First-principles data

rev-vdW-DF2 on r2SCAN+rVV10 geometries predicts that single Cr atom on free-standing ML h-BN with an N-rich 5-7 tilt grain boundary (N-N bonds, misorientation 21.8°) (remark: not checked against measurements; a trap on the path costs more to leave; from below, a trap on the path costs more to leave) has a through-layer migration barrier for an atom landing on the upper face, relative to its landing site of 1.07 eV and a bottom-to-top penetration barrier (E<sub>b</sub>) from the as-landed adsorbed state of 1.05 eV.
HSE06+rVV10 on r2SCAN+rVV10 geometries predicts that one Zn atom on free-standing graphene with a divacancy whose 4 rim atoms are replaced by N and O in turn (remark: not checked against measurements; a trap on the path costs more to leave; leaving the opening costs more) has a barrier to cross the sheet from its landing position of 0.00 eV.
HSE06+rVV10 on r2SCAN+rVV10 geometries predicts that single V atom on freestanding InSe monolayer with one Se vacancy in the top Se layer (remark: not checked against measurements; a trap on the path costs more to leave; from below, a trap on the path costs more to leave; leaving the opening costs more) has a through-layer migration barrier for an atom landing on the upper face, relative to its landing site of 0.76 eV and a bottom-to-top penetration barrier (E<sub>b</sub>) from the as-landed adsorbed state of 0.37 eV.
rev-vdW-DF2 on r2SCAN+rVV10 geometries gives one Cs atom on free-standing monolayer h-BN with a four-atom hole (one N and its three neighbours) (remark: not checked against measurements; leaving the opening costs more) a barrier to cross the sheet from its landing position of 1.71 eV.
RPBE on rev-vdW-DF2 geometries predicts that one Re atom on suspended single-layer 1H-TaS<sub>2</sub> containing one Ta vacancy (remark: not checked against measurements; the top is a crossing of two electronic states; a trap on the path costs more to leave; leaving the opening costs more; this method shows no barrier at that structure) has a barrier to cross the sheet from its landing position of -0.09 eV.
HSE06+rVV10 on r2SCAN+rVV10 geometries predicts that one Mo atom on free-standing pristine monolayer h-BN (remark: not checked against measurements; assumes that the spin changes freely) has a barrier to cross the sheet from its landing position of 6.11 eV.
HSE06+rVV10 on r2SCAN+rVV10 geometries predicts that one Sn atom on free-standing monolayer 1H-MoS2 with two neighbouring empty S columns (remark: not checked against measurements) has a barrier to cross the sheet from its landing position of 1.84 eV.
RPBE on rev-vdW-DF2 geometries gives one Cs atom on a perfect, vacancy-free 1H-NbS<sub>2</sub> ML sheet (freestanding) (remark: not checked against measurements) a barrier to cross the sheet from its landing position of 14.49 eV.
RPBE on r2SCAN+rVV10 geometries predicts that one Nb atom on a perfect, vacancy-free 1T-HfS<sub>2</sub> ML sheet (freestanding) (remark: not checked against measurements) has a barrier to cross the sheet from its landing position of 2.81 eV.
HSE06+rVV10 on r2SCAN+rVV10 geometries gives one Pd adatom on free-standing monolayer h-BN with a four-atom hole (one N and its three neighbours) whose 6 rim atoms each carry one H (remark: not checked against measurements) a barrier to cross the sheet from its landing position of 0.63 eV.
RPBE on r2SCAN+rVV10 geometries gives single In atom on free-standing monolayer 1H-WSe<sub>2</sub> with a V_WSe3 vacancy complex (one W and three neighbouring Se, cut from the upper face) (remark: not checked against measurements; leaving the opening costs more) a through-layer migration barrier for an atom landing on the upper face, relative to its landing site of 0.71 eV, a bottom-to-top penetration barrier (E<sub>b</sub>) from the as-landed adsorbed state of 0.66 eV and a cross-layer diffusion barrier from the global-minimum site of 0.61 eV.
RPBE on r2SCAN+rVV10 geometries gives an Ga adatom on free-standing bicrystalline graphene with a pentagon-heptagon tilt boundary, θ = 21.8° (remark: not checked against measurements) a barrier to cross the sheet from its landing position of 7.06 eV.
rev-vdW-DF2 on r2SCAN+rVV10 geometries gives one Mo atom on suspended single-layer 1H-WSe<sub>2</sub> containing one W vacancy (remark: not checked against measurements; a trap on the path costs more to leave; from below, a trap on the path costs more to leave; leaving the opening costs more) a through-layer migration barrier for an atom landing on the upper face, relative to its landing site of 0.03 eV and a bottom-to-top penetration barrier (E<sub>b</sub>) from the as-landed adsorbed state of 0.02 eV.
r2SCAN+rVV10 predicts that one Pb atom on a perfect, vacancy-free 1H-WS<sub>2</sub> ML sheet (freestanding) (remark: not checked against measurements; assumes that the spin changes freely) has a barrier to cross the sheet from its landing position of 8.29 eV.
HSE06+rVV10 on r2SCAN+rVV10 geometries predicts that one Au atom on free-standing monolayer 1H-MoS2 with a 21.8° tilt boundary of pentagons and heptagons, with Mo-Mo bonds (remark: not checked against measurements) has a barrier to cross the sheet from its landing position of 1.88 eV.
HSE06+rVV10 on r2SCAN+rVV10 geometries predicts that a single Ni adatom on free-standing pristine monolayer h-BN under 2% biaxial tensile strain (remark: not checked against measurements) has a barrier to cross the sheet from its landing position of 5.22 eV.
r2SCAN+rVV10 on rev-vdW-DF2 geometries predicts that one Zn atom on suspended single-layer 1H-TaS<sub>2</sub> containing one Ta vacancy (remark: not checked against measurements; a trap on the path costs more to leave; leaving the opening costs more; noisy, as this method makes the sheet falsely magnetic) has a barrier to cross the sheet from its landing position of 0.19 eV.
r2SCAN+rVV10 on rev-vdW-DF2 geometries gives Rh adatom on a free-standing 1H-NbS<sub>2</sub> monolayer containing a single top-layer S vacancy (remark: not checked against measurements; a trap on the path costs more to leave; from below, a trap on the path costs more to leave; noisy, as this method makes the sheet falsely magnetic) a through-layer migration barrier for an atom landing on the upper face, relative to its landing site of 1.64 eV and a bottom-to-top penetration barrier (E<sub>b</sub>) from the as-landed adsorbed state of 1.51 eV.
rev-vdW-DF2 on r2SCAN+rVV10 geometries gives isolated Hf atom on defective free-standing ML 1T-PtS<sub>2</sub> (one V_S, upper S sublayer) (remark: not checked against measurements; a trap on the path costs more to leave; from below, a trap on the path costs more to leave; assumes that the spin changes freely) a through-layer migration barrier for an atom landing on the upper face, relative to its landing site of 2.54 eV and a bottom-to-top penetration barrier (E<sub>b</sub>) from the as-landed adsorbed state of 0.17 eV.
r2SCAN+rVV10 on rev-vdW-DF2 geometries gives single Y atom on free-standing monolayer 1H-TaS<sub>2</sub> with one S of the top layer substituted by O (remark: not checked against measurements; noisy, as this method makes the sheet falsely magnetic) a through-layer migration barrier for an atom landing on the upper face, relative to its landing site of 4.47 eV and a bottom-to-top penetration barrier (E<sub>b</sub>) from the as-landed adsorbed state of 3.88 eV.
RPBE on r2SCAN+rVV10 geometries predicts that lone iron atom on a free-standing one-layer 1H-WS<sub>2</sub> membrane with a small pore of two neighbouring missing S columns (remark: not checked against measurements; assumes that the spin changes freely) has a barrier to cross the sheet from its landing position of 2.21 eV.
rev-vdW-DF2 on r2SCAN+rVV10 geometries predicts that one Ni atom on free-standing pristine monolayer 1H-MoSe2 (remark: not checked against measurements) has a barrier to cross the sheet from its landing position of 1.44 eV.
HSE06+rVV10 on r2SCAN+rVV10 geometries gives Pd adatom on free-standing single-layer 1H-MoS<sub>2</sub> with a 21.8° tilt boundary of 5- and 7-fold rings containing S-S bonds (remark: not checked against measurements; a trap on the path costs more to leave; assumes that the spin changes freely; leaving the opening costs more) a barrier to cross the sheet from its landing position of 0.66 eV.
HSE06+rVV10 on r2SCAN+rVV10 geometries gives one Zn atom on free-standing monolayer 1T-HfS2 with one S vacancy in the upper face (remark: not checked against measurements) a through-layer migration barrier for an atom landing on the upper face, relative to its landing site of 2.09 eV and a bottom-to-top penetration barrier (E<sub>b</sub>) from the as-landed adsorbed state of 1.11 eV.
r2SCAN+rVV10 gives one Ti atom on free-standing monolayer 1H-WSe2 with two neighbouring empty Se columns (remark: not checked against measurements; assumes that the spin changes freely; leaving the opening costs more) a barrier to cross the sheet from its landing position of 1.25 eV.
rev-vdW-DF2 on r2SCAN+rVV10 geometries predicts that Ag adatom on free-standing single-layer 1H-MoS<sub>2</sub> with a 21.8° tilt boundary of 5- and 7-fold rings containing S-S bonds (remark: not checked against measurements; the path didn't fully converge; assumes that the spin changes freely) has a barrier to cross the sheet from its landing position of 0.86 eV.
r2SCAN+rVV10 gives one Sr atom on unsupported perfect graphene (remark: not checked against measurements; assumes that the spin changes freely) a barrier to cross the sheet from its landing position of 13.26 eV.
HSE06+rVV10 on r2SCAN+rVV10 geometries predicts that Au adatom on a free-standing 1H-MoTe<sub>2</sub> monolayer with a V_Te2 column vacancy (top and bottom Te of the same column missing) (remark: not checked against measurements; leaving the opening costs more) has a barrier to cross the sheet from its landing position of 0.44 eV and a cross-layer diffusion barrier from the global-minimum site of 0.69 eV.
HSE06+rVV10 on r2SCAN+rVV10 geometries predicts that a lone Rh atom on unsupported monolayer 1H-MoS<sub>2</sub> with one S vacancy on the upper face, under 2% in-plane biaxial tension (remark: not checked against measurements) has a through-layer migration barrier for an atom landing on the upper face, relative to its landing site of 3.23 eV and a bottom-to-top penetration barrier (E<sub>b</sub>) from the as-landed adsorbed state of 1.38 eV.
rev-vdW-DF2 on r2SCAN+rVV10 geometries predicts that Cs adatom on a free-standing 1H-WSe<sub>2</sub> monolayer containing a single top-layer Se vacancy (remark: not checked against measurements) has a through-layer migration barrier for an atom landing on the upper face, relative to its landing site of 10.22 eV and a bottom-to-top penetration barrier (E<sub>b</sub>) from the as-landed adsorbed state of 9.70 eV.
HSE06+rVV10 on r2SCAN+rVV10 geometries predicts that one Pd atom on free-standing monolayer 1T-HfS2 with two S vacancies, one in each face and as close as they can be (remark: not checked against measurements; leaving the opening costs more) has a barrier to cross the sheet from its landing position of 1.41 eV.
HSE06+rVV10 on r2SCAN+rVV10 geometries gives single Sb atom on freestanding pristine hexagonal bilayer SiO<sub>2</sub> (remark: not checked against measurements; the top is a crossing of two electronic states; assumes that the spin changes freely) a barrier to cross the sheet from its landing position of 2.61 eV.